Task: estimate the PBEsol result for the band of the Si-O stretch of OH bonded to Si (mixed with the bend of OH bonded to Si; motion of the slab's own bonds; 6 modes per cell) at the reacting site before the step O-H* + SiMe3(OEt) → O-SiMe2(OEt)* + CH4 on SiO2(101) (α-cristobalite, 4.9 single silanols/nm²) (cell area 1.6 nm²) (remark: not checked against measurements; rough, from few k-points).
Answer: in-plane IR intensity per cell (x + y) 790 km/mol

Q: What does DD-PBE0 give for V_O in a-In-Si-O (In:Si = 5:1) (site-averaged) (remark: a learned potential made the glass; not checked against measurements; leaves out sites that trap nothing, so probably too deep for the whole film; some of its traps are shallow in r2SCAN, and may ionise in a larger cell)?
A: The (2+/0) thermodynamic transition level below the conduction band edge is -0.18 eV, the E_CBM − ε(+2/0), with any energy-lowering hop made in each charge state is -0.37 eV and the trap depth of ε(+2/0) below the CBM, no hop between the two charge states is -0.03 eV.

Q: What does LC-ωPBE-D3(BJ)/SMD//B3LYP-D4 give for aqueous-phase rupture of the Si–N linkage in Si(CH3)3-NHSiH3, a cluster mimicking SiCN, by HF2⁻ in the presence of NH4⁺ (3 more waters included explicitly, 1 mol dm⁻³ etchant with its components already associated, proceeds directly with no adduct) (remark: this method missed its lab check; the change with temperature is unreliable; ωB97M-V's Si-N barriers are far below those from measured etch rates)?
A: The common logarithm of the transition-state theory (TST) rate per bond per second with 1 molar pre-associated etchant at 80 °C is 2.6.

Q: What does r2SCAN give for the polar Pca2₁ phase of HfO2 with 6.25 cat.% Y and H on 3.12% of anion sites (zero external stress, random alloy modelled by one Hf30Y2O62H2 SQS)?
A: The orientationally averaged static dielectric constant, clamped cell is 21.4, the clamped static relative permittivity along a (long axis) is 18.9, the ε22^S (static) is 22.9 and the static relative permittivity εr along the polar c-axis at constant strain is 22.6.

Task: estimate the CCSD(T)//ωB97X-D3(BJ) result for the gas-phase formation of B(OCH3)3 and HCl from BCl(OCH3)2 and CH3OH by protonolysis (remark: the same calculation in ωB97M-V missed its lab check on activation energies).
Answer: activation enthalpy ΔH‡ at 298 K for the singlet pathway from isolated reactants 25.5 kJ mol⁻¹

Q: What does RPBE on r²SCAN geometries give for Ta diffusing interstitially in WN (No. 221) (remark: not checked against measurements)?
A: The activation energy for migration in the [001] direction is 7.33 eV, the upper bound on the 3D migration barrier is 7.34 eV and the solution energy at the highest saddle point, relative to bulk Ta is 6.95 eV.

Q: What does r2SCAN give for W (Pm-3n) (A15 structure, in shear on (011) along [100], other stresses relaxed)?
A: The E_strain at shear strain γ = 21% is 225.0 meV per atom, the E_strain at shear strain γ = 24.5% is 297.0 meV per atom, the E_strain at shear strain γ = 25.8% is 325.1 meV per atom, the E_strain at shear strain γ = 28% is 370.4 meV per atom and the E_strain at shear strain γ = 31.5% is 441.5 meV per atom.

Task: estimate the HSE06 result for a Si dangling bond (backed by three C) with Sb in place of the Si near the interface of nitrided SiO2 on the polar faces of 4H-SiC (0.7 Å deep on the 4H-SiC side of interface 1, nitrided SiO2/Si-face 4H-SiC(0001)) (remark: one site in one model).
Answer: net spin moment, q = +1 1 μB, nearest-neighbor distance of the Sb atom, to C, charge state +1 2.104 Å, IAO charge on the antimony atom (q = +1) 1.16 e and largest local magnetic moment by Hirshfeld analysis, on Sb, charge state +1 0.47 μB

Task: estimate the r2SCAN result for a Rh atom occupying an Al lattice site (RhAl) in Al8SbAs7 (No. 216) (ordered alloy, 16e site, 3 As + 1 Sb neighbours at a mean 2.49 Å) (remark: the spin is unsure).
Answer: number of unpaired electrons in the +2 charge state 0.0, number of unpaired electrons in the +1 charge state 1, number of unpaired electrons in the -1 charge state 1, on-site magnetic moment of Rh in the +1 charge state, integrated over the PAW sphere 0.44 μB and on-site magnetic moment of Rh in the -1 charge state, integrated over the PAW sphere 0.51 μB

Q: What does r²SCAN+rVV10 give for the HfN/o-Hf0.5Zr0.5O2/HfN stack in short circuit ((001)-oriented Pca2_1 film, Hf-terminated (111) electrodes) (8 cation planes thick, ordered alloy, rock-salt HfN strained to fit the film, abrupt single-domain model, polarization counted from cubic fluorite, polarized from bottom to top, with one O moved from the film's outermost layer into the electrode at the bottom interface, one per 79 Å², neutral cell, planes counted from the interface that the polarization points away from) (remark: not checked against measurements; the electrode is strained by up to 5.3%; the film became distorted at an interface)?
A: The local band energy relative to EF in cation plane 1, with the defect minus without is 0.17 eV, the local band energy relative to EF in cation plane 2, with the defect minus without is 0.04 eV, the local band energy relative to EF in cation plane 3, with the defect minus without is 0.08 eV, the local band energy relative to EF in cation plane 4, with the defect minus without is 0.06 eV, the local band energy relative to EF in cation plane 5, with the defect minus without is 0.04 eV and the local band energy relative to EF in cation plane 6, with the defect minus without is 0.01 eV.

Task: estimate the LAK ΔSCF on r²SCAN geometries result for a Ga atom (neighbours O at 1.82, 1.83, 1.85 and 1.87 Å; nearest metal Ga at 3.03 Å) in amorphous In-Ga oxide (In:Ga = 1:5) (defect-free, quenched sample 4) (remark: not checked against measurements; a learned potential made the glass).
Answer: XPS chemical shift ΔEb of the Ga 2p level relative to its mean in the defect-free film -0.01 eV

Q: What does r²SCAN ΔSCF give for an O atom (neighbours Zn at 1.99 Å (which has 4 O), Zn at 2.04 Å (4 O), Zn at 2.06 Å (4 O), In at 2.21 Å (5 O); 3.72 Å from the defect) at interstitial H (charge -1; as H on metal; nearest metals Zn at 1.7 Å, Zn at 1.7 Å, Zn at 2.5 Å, Zn at 2.7 Å and In at 3.0 Å) in a-InGaZnO (In:Ga:Zn = 2:1:3) (remark: not checked against measurements; a learned potential made the glass; usually not the lowest form at this charge; includes a lasting rearrangement of the glass; without the cell's charged background, about 0.2 eV higher per unit of positive charge)?
A: The XPS chemical shift ΔEb of the O 1s level relative to its mean in the defect-free film is 0.37 eV.

Task: estimate the optB88-vdW//rev-vdW-DF2 result for the reaction Ti(CH3)Cl2* → TiCl2* + CH3* on Si/Ti-terminated C54-TiSi2(131) (axes a < b < c) (remark: the same calculation in rev-vdW-DF2 missed its lab check).
Answer: barrier height from the adsorbed reactant to the transition state 0.34 eV

Q: What does r²SCAN+rVV10 give for the etch step *Al + *NH2 + HBr(g) → *Al-Br + NH3(g) (HBr turning NH2 into NH3; once the site has reacted with 1 HBr) on NH2/H-terminated AlN(10-10) (one NH2 per surface Al, one H per surface N) (0.93 nm² surface cell) (remark: the surface itself has a lower, rearranged form)?
A: The position of the slab's highest occupied electronic level after the step and loss of any gaseous product (vacuum level set to zero) is -5.29 eV and the lowest unoccupied energy level of the slab relative to vacuum after the reaction step and removal of any gaseous product is -1.48 eV.

Q: What does r²SCAN+rVV10//rev-vdW-DF2 give for the reaction Ti(CH3NCH2)(N(CH3)2)3* → Ti(N(CH3)2)3* + CH3NCH2* on Si/Ti-terminated Ti5Si3(0001) (remark: the same calculation in rev-vdW-DF2 missed its lab check; run without spin, with rev-vdW-DF2's change with spin added; the program warned about an electronic state; no saddle, as the path falls straight to the products)?
A: The ΔE_max of the proposed path vs. adsorbed reactant is 0.09 eV.

Q: What does r2SCAN give for a Zn atom (bonded to 4 O; to 5 O without the defect; 3.29 Å from the defect) at an O vacancy holding one H (charge +1; as H on metal; the missing O was bonded to 2 Ga and 1 Zn; nearest metals Ga at 1.8 Å, Zn at 2.0 Å, Ga at 2.8 Å, Zn at 3.3 Å and Ga at 3.5 Å) in a-InGaZnO (In:Ga:Zn = 1:3:2) (remark: not checked against measurements; a learned potential made the glass; includes a lasting rearrangement of the glass; without the cell's charged background, about 0.2 eV higher per unit of positive charge; with the core hole its sign may differ)?
A: The initial-state chemical shift of the Zn 1s binding energy from its mean in the defect-free film is 0.50 eV and the change in the atom's initial-state Zn 1s binding energy on introducing the defect is 0.43 eV.

Task: estimate the RPBE result for the Sb monomer at an A step (square microfacet) on Co(0001) (remark: not checked against measurements).
Answer: atomic adsorption energy at the ascending step edge, relative to the free atom (negative if bound) -3.969 eV

Task: estimate the HSE06 result for a Tc atom occupying a Zr lattice site (TcZr) in monoclinic ZrO2 (No. 14) (charge +2, spin 1/2, about C1 symmetry, nucleus: O with 1 Tc at 2.15 Å, 3 Zr at 2.18 to 2.31 Å and 2 O at 2.38 to 2.44 Å, 2.15 Å from the atom with the most spin).
Answer: ¹⁷O A-tensor eigenvalue of smallest magnitude 1.15 MHz, ¹⁷O principal hyperfine coupling constant (middle by magnitude) -2.43 MHz, largest-magnitude principal value of the ¹⁷O hyperfine tensor 8.84 MHz and core-polarisation term of the isotropic ¹⁷O HFCC -1.92 MHz

Task: estimate the r²SCAN on r²SCAN+rVV10 geometries result for an F atom (bonded to Cl; F-Cl 1.70 Å) of intact adsorbed ClF3 on amorphous HfO2 with 6.7 F per nm² (coverage 0.84 per nm²) (remark: one small patch, and a learned potential made the glass; the surface is metastable, as it has a lower form; partly dissociated, with a bond stretched by over 18%; at best metastable, as a reacted form is lower; less sure, as electrons probably drifted into a level that the hole pulls down).
Answer: final-state Bader charge of F, including the core-hole charge 0.10 e and number of electrons gained by the adsorbate on core-hole formation from Bader analysis, which overestimates the charge transfer 0.47

Q: What does ωB97M-V//r²SCAN+rVV10 give for the etch step (*As)(*Br)InBr2 → the surface without it + InBr3(g) (InBr3 leaving; once the site has reacted with 3 Br2) on (110)-oriented InAs with a clean surface (1.57 nm² surface cell) (remark: not checked against measurements; a lower path may exist; no saddle was found)?
A: The activation energy is 1.42 eV.

Task: estimate the RPBE on r²SCAN geometries result for Os diffusion via vacancies in ZrN (No. 225) (replacing nitrogen, with a nitrogen-site vacancy as its partner) (remark: the same calculation in r2SCAN missed its lab check).
Answer: activation energy for diffusion with a frozen-in vacancy concentration 2.89 eV

Task: estimate the r²SCAN+rVV10 result for the band of the bend of NH bonded to C and two Mo (the 2nd highest in wavenumber of 3 such; one mode per cell) at the reacting site after the step aniline → NHPh* + H* (aniline dissociates at a bond to H) on clean Mo(110) surface (cell area 1.1 nm²) (remark: not checked against measurements; the product may have lower forms).
Answer: surface-normal component of the infrared intensity per cell 11 km/mol

Q: What does optB88-vdW//rev-vdW-DF2 give for NiO(iPr-dad) adsorbed on Ni(111) (iPr-dad: 1,4-diisopropyl-1,4-diazabutadiene) (remark: the same calculation in rev-vdW-DF2 missed its lab check)?
A: The formation energy relative to Ni(s), CH4(g), NH3(g), H2O(g) and H2(g) is 5.78 eV.

Q: What does PBEsol on rescaled r²SCAN geometries give for a free-standing 0.88 nm thick (110) film of Os2Al3 (I4/mmm) (4 atomic layers)?
A: The N(EF) is 0.855 states/(eV atom).

Q: What does RPBE//rev-vdW-DF2 give for the reaction AlH2(Cp)* → AlH(Cp)* + H* on Al-terminated NiAl(100)?
A: The transition-state level on the energy profile, with the gas-phase reactant as zero is -1.42 eV.

Q: What does HSE06 give for In on Si's site near the interface of amorphous SiO2 on amorphous InGaZnO4 (0.9 Å into the amorphous SiO2 from interface 2, at a site bonded to 4 O) (remark: one site in one model)?
A: The net spin moment, q = -1 is 0.00 μB, the nearest-neighbor distance of the In atom, to O, charge state -1 is 2.011 Å and the IAO charge on the indium atom (q = -1) is 1.31 e.

Q: What does PBEsol ΔSCF on r²SCAN+rVV10 geometries give for an I atom (bonded to Si, and to Ru of the surface; one of 3 alike) of intact adsorbed SiI4 on O-precovered Ru(0001) (0.25 ML, hcp sites, 2×2) (adsorbate coverage of 0.99 per nm²) (remark: its lab check passed, but had no case like this; at best metastable, as a reacted form is lower)?
A: The I 3d5/2 core-level binding energy relative to EF (calibrated against one experimental peak) is 619.73 eV.

Task: estimate the r²SCAN on HSE06 geometries result for F on N's site next to Li on Ga's site in wurtzite GaN (P63mc) (charge +1, spin 1/2, about Cs symmetry, nucleus: N with 3 Ga at 1.94 to 1.95 Å and 1 Li at 2.37 Å, with the most spin).
Answer: CQ(¹⁴N) 3.48 MHz and site spin magnetisation (Voronoi-cell integration) 0.672 electrons

Task: estimate the PBEsol result for In on Zn's site in ZnTe (F-43m) (charge +1).
Answer: In self-force constant (same in all directions) 7.4 eV/Å²

Q: What does DD-PBE0 on HSE06 geometries give for F on O's site next to a vacancy of Ge in alpha-quartz GeO2 (P3121) (charge 0, spin 1/2, about C1 symmetry, nucleus: O with 1 Ge at 1.77 Å, with the most spin)?
A: The isotropic hyperfine parameter a for ¹⁷O is -42.9 MHz, the electron–nuclear dipolar coupling constant T for ¹⁷O (A∥ = A_iso + 2T) is -139 MHz, the ¹⁷O quadrupole coupling constant is -14.9 MHz and the site spin magnetisation (Voronoi-cell integration) is 0.968 electrons.

Q: What does rev-vdW-DF2 give for the surface reaction Si2Cl6* → SiCl2SiCl3* + Cl* on CoSi (100), Co/Si-terminated, carrying 1.9 EtCp per nm² beforehand (surface cell area 1.56 nm²) (remark: this method missed its lab check on clean surfaces' barriers; the clean surface's cell may differ in width)?
A: The ETS(covered) − ETS(clean), both relative to the gas phase is 0.23 eV.

Task: estimate the PBEsol on rescaled r²SCAN geometries result for a substrate-free layer, 0.43 nm thick, parallel to the (111) plane of OsAl (No. 221) (5 atomic planes thick, aluminum outermost on each side) (remark: functionals differ widely on its moments).
Answer: maximum atomic magnetic moment 0.00 μB